First-principles data

## antifluorite Li₂Te [Fm3̄m, No. 225]
HSE06 results
calculated bandgap energy: 3.17 eV

## GaN, (110) slab, ~8 Å thick, outermost Ga replaced by Al
PBEsol results
absorptance of the freestanding film at 589 nm: 4.127 %
absorptance of the freestanding film at 193 nm: 19.03 %

## Cs2CaI4 [I4/mmm], Se substituting for I (2-fold site), 1 in 20
r2SCAN+D3(BJ)-ATM results
net spin magnetization integrated over the cell: 1 μ_B
highest spin magnetic moment among all atomic sites: 0.682 μ_B

## VTaNbC3 [P3m1], neutral Ta vacancy (site 2 of 2), 48-atom cell, from the pure elements
PET-OMat-S (machine-learned potential) results
formation energy E_f: 3.73 eV